Calculated properties

monoclinic hafnia (P2<sub>1</sub>/c, No. 14), tellurium replacing oxygen (TeO), 4-fold Hf-coordinated O site, mean distance 2.20 Å, total magnetic moment 0 μB for q = +4 and 1 μB for q = +3
functional: HSE
remark: it has rearranged away from the named sites; one charge is never the lowest (negative U); an unsure charge correction; such energies were too low in their lab check
vertical photoluminescence energy for electron capture at charge +4: 1.37 eV
E<sub>opt</sub> (vertical), electron photoionization to the conduction band from charge +3: 4.38 eV